First-principles data

- BiInSe2Te (R-3m): DFT (LDA) (remark: doubtful: it includes the strain energy of another functional's geometry) formation energy -0.34 eV per atom
- Mg2ScNbO6 (Fm-3m): LAK electron effective mass 0.32 electron masses
- TmCd3 (Pm-3m): PBEsol+SOC calculated band gap 0.00 eV
- Cd5Be3S7Te (Cm): hybrid DFT (HSE06) formation energy -0.76 eV per atom